Relaxed structures from a DFT study of the reaction HCl* → Cl* + H* on Ni/Si-terminated NiSi(111) precovered with 6.9 Cl per nm²

They can include metastable forms and reference structures, such as a clean host or a free molecule. Learned potentials proposed many of the starting structures, and made any amorphous part.

A slab (Cl8Ni42Si48), relaxed in rev-vdW-DF2 with the first 51 atoms held:
98
Lattice="12.2077 0 0 -3.6401 9.4845 0 0 0 25" pbc="T T F"
Si 10.925 0.632 6
Si 5.643 3.794 6
Si 0.36 6.955 6
Ni 10.224 2.833 6.214
Ni 4.942 5.995 6.214
Ni -0.341 9.156 6.214
Si 5.426 0.475 6.349
Si 0.144 3.637 6.349
Si 7.069 6.798 6.349
Si 1.746 1.488 6.425
Si 8.671 4.65 6.425
Si 3.389 7.811 6.425
Ni 3.874 2.291 6.56
Ni -1.409 5.453 6.56
Ni 5.516 8.614 6.56
Si 8.455 1.331 6.774
Si 3.172 4.492 6.774
Si -2.11 7.654 6.774
Ni 6.365 2.25 7.511
Ni 1.083 5.412 7.511
Ni 8.008 8.573 7.511
Ni -0.119 1.743 7.78
Ni 6.806 4.905 7.78
Ni 1.523 8.066 7.78
Si 9.998 2.662 8.517
Si 4.716 5.824 8.517
Si -0.567 8.985 8.517
Ni 2.372 1.702 8.731
Ni 9.297 4.863 8.731
Ni 4.015 8.025 8.731
Si 6.102 0.357 8.942
Si 4.499 2.505 8.866
Si 0.82 3.518 8.942
Si -0.783 5.667 8.866
Si 7.745 6.68 8.942
Si 6.142 8.828 8.866
Ni 8.229 1.16 9.077
Ni 2.947 4.321 9.077
Ni -2.336 7.483 9.077
Si 0.603 0.2 9.291
Si 7.528 3.361 9.291
Si 2.246 6.522 9.291
Ni 10.721 1.119 10.028
Ni 5.438 4.28 10.028
Ni 0.156 7.441 10.028
Ni 4.236 0.612 10.296
Ni -1.046 3.773 10.296
Ni 5.879 6.934 10.296
Si 2.147 1.531 11.033
Si 9.072 4.692 11.033
Si 3.789 7.854 11.033
Ni 6.724 0.584 11.188
Ni 1.442 3.769 11.226
Ni 8.347 6.912 11.27
Si 8.857 1.367 11.418
Si 3.578 4.542 11.418
Si -0.13 5.568 11.401
Si -1.716 7.715 11.416
Si 6.801 8.721 11.398
Si 5.161 2.394 11.456
Ni 7.321 3.162 11.537
Ni 0.394 0.049 11.573
Ni 2.032 6.372 11.58
Si -0.299 2.248 11.764
Si 6.596 5.375 11.776
Si 1.327 8.571 11.765
Ni 9.724 3.094 12.724
Ni -1.983 5.791 12.832
Ni 4.408 6.272 12.758
Ni 4.929 8.949 12.833
Ni -0.868 9.433 12.782
Ni 3.293 2.628 12.862
Si 6.568 0.365 13.534
Ni 5.784 2.558 13.638
Si 1.291 3.505 13.57
Ni 0.45 5.658 13.581
Si 8.197 6.57 13.636
Ni 7.413 8.79 13.559
Ni -0.483 1.896 13.919
Si 7.832 3.455 13.87
Ni 6.365 5.101 13.948
Ni 1.156 8.216 13.908
Si 0.889 0.022 14.013
Si 2.517 6.319 13.998
Si 9.571 1.09 14.095
Si 4.227 4.259 14.193
Si -1.019 7.424 14.153
Si 4.218 1.001 14.281
Si -1.116 4.147 14.273
Si 5.828 7.34 14.268
Cl 0.613 1.116 15.911
Cl 2.303 7.455 15.867
Cl 8.953 1.224 16.102
Cl 3.762 4.342 16.25
Cl -1.467 7.497 16.211
Cl 4.05 1.005 16.347
Cl -1.463 4.173 16.314
Cl 5.699 7.302 16.339
